GaNScY$_2$ (space group P4/mmm, tetragonal) by r2SCAN (remark: metallic, and in good metals electrons carry most of the heat) => electronic thermal conductivity at 300 K from the Wiedemann–Franz law (PBEsol) 24 W m-1 K-1, bulk modulus divided by modulus of rigidity 1.34, longitudinal wave speed c$_L$ 6.25 km/s, v$_t$ 3.82 km/s, average sound speed v$_{avg}$ 4.22 km/s, θ$_D$ 465 K, κ$_{min}$ 1.1 W m-1 K-1
Ag$_3$Cl$_6$Lu (space group R$\bar{3}$, rhombohedral) by r2SCAN+rVV10 shifted to the HSE06 gap => index of refraction at 589 nm for light polarized perpendicular to the c-axis 1.95, n$_c$(589 nm) 1.93
Al$_{12}$Eu$_2$Mn$_5$ (space group R$\bar{3}$m, rhombohedral) by r2SCAN => mean Bader atomic volume of europium 19.9 Å^3, mean Bader atomic volume of manganese 17.4 Å^3, mean Bader atomic volume of aluminum 16.1 Å^3
Cl$_4$HgTl$_4$ (space group I4/m, tetragonal) by HSE06 => calculated direct band gap 2.72 eV, calculated band gap including spin-orbit coupling 2.32 eV, calculated direct band gap with SOC 2.56 eV